compound	system	theory	remark	Cu 2p initial-state CLS vs. Cu_Hf (q = -3) [eV]
monoclinic HfO2	nitrogen substituting for oxygen neighboring interstitial copper (N_O–Cu_i), charge +2, on the O site with 3 Hf at 2.04 to 2.14 Å, atom: Cu with 1 N at 1.84 Å, 3 O at 1.84 to 1.89 Å and 2 Hf at 2.56 Å, part of the defect	r2SCAN ΔSCF	such values missed their lab check, which had only other elements	7.74